{"formula": "clean Si(111)-2×2 with adatoms", "case": "band of the rock of SiH3 bonded to Si (2 modes per cell) at the reacting site after the step SiH4(g) → SiH3* + H* (at an adatom and the nearest rest atom (bare Si and bare Si)), in-plane cell area of 1.5 nm²", "xc": "r²SCAN+rVV10", "remark": "not checked against measurements; this method's intensities are noisy on Si and Ge, and weak ones by twofold or more; the product may have lower forms", "out-of-plane IR intensity per cell [km/mol]": 0.5}
{"formula": "amorphous SiO2 with 4.1 OH per nm²", "case": "band of the Si-O stretch of O bonded to Hf and Si (the lower in wavenumber of 2 such; one mode per cell) at the reacting site after the step O-H* + O-Hf(NEtMe)3* → (O)2Hf(NEtMe)2* + HNEtMe (earlier: Hf(NEtMe)4 binds at O-H and loses NEtMe as HNEtMe), 1.5 nm² cell", "xc": "GGA-PBEsol", "remark": "not checked against measurements; one small patch, and a learned potential made the glass; the product may have lower forms", "out-of-plane IR intensity per cell [km/mol]": 3.4}
{"formula": "Ge(100)-(2×1), with one SH and one H on each dimer, and every SH on the same side of the row", "case": "band of the torsion of SH bonded to Ge (one mode per cell), 1.3 nm² cell", "xc": "GGA-PBEsol", "remark": "not checked against measurements", "out-of-plane IR intensity per cell [km/mol]": 0.9}
{"formula": "surface-hydroxylated α-Al2O3(0001) with bridge-bonded OH at an areal density of 15.3 nm⁻²", "case": "band of the bend of OH bonded to two Al (mixed with the rock of CH3 bonded to Si; the lower in wavenumber of 2 such; 2 modes per cell) at the reacting site after the step O-H* + SiMe2(NMe2)2 → O-SiMe2(NMe2)* + HNMe2, in-plane cell area of 1.4 nm²", "xc": "GGA-PBEsol", "remark": "not checked against measurements; the product may have lower forms; less sure, as it couples to atoms that were held; rough, from few k-points", "sum of the two in-plane components of the infrared intensity per cell [km/mol]": 71}
{"formula": "β-Si3N4(0001) with 6.0 NH2 and 6.0 NH per nm²", "case": "band of the rock of NH2 bonded to Hf and Si (mixed with the twist of NH2 bonded to Hf and Si; one mode per cell) at the reacting site before the step N-HfCl3* + NH3 → N-HfCl2(NH2)* + HCl (earlier: HfCl4 binds at N-H and loses Cl as HCl), 1.5 nm² cell", "xc": "GGA-PBEsol", "remark": "not checked against measurements; less sure, as it couples to atoms that were held", "out-of-plane IR intensity per cell [km/mol]": 15}
{"formula": "GaN(10-10) fully covered with Ga–NH2 and N–H groups (one adsorbate per top-layer Ga or N)", "case": "band of the antisymmetric Ga-N stretch of NH bonded to three Ga (mixed with the skeletal bend at NH bonded to three Ga; skeletal bend at Ga bonded to four N; 11 modes per cell), in-plane cell area of 1.0 nm²", "xc": "GGA-PBEsol", "remark": "not checked against measurements; less sure, as it couples to atoms that were held", "out-of-plane IR intensity per cell [km/mol]": 2.8}
{"formula": "hydroxylated (-111) surface of monoclinic HfO2 with 2.3 terminal OH/nm² and 2.3 bridging OH/nm²", "case": "band of the rock of CH3 bonded to Si (mixed with the antisymmetric Si-C stretch of CH3 bonded to Si; the 2nd highest in wavenumber of 3 such; 2 modes per cell) at the reacting site after the step O-H* + SiMe3(NMe2) → O-SiMe3* + HNMe2, in-plane cell area of 1.3 nm²", "xc": "GGA-PBEsol", "remark": "not checked against measurements; the product may have lower forms", "out-of-plane IR intensity per cell [km/mol]": 2.2}